Computed values

Task: estimate the DD-PBE0 on HSE06 geometries result for a nitrogen interstitial paired with a carbon interstitial in Si (charge 0, spin 1/2, about Cs symmetry, nucleus: Si with 4 Si at 2.33 to 2.36 Å, 3.15 Å from the atom with the most spin, mean of 2 alike) (remark: the isotropic part lacks core polarization).
Answer: Si-29 contact hyperfine constant -31.9 MHz and ²⁹Si anisotropic hyperfine parameter b (with A∥ = a + 2b) -4.60 MHz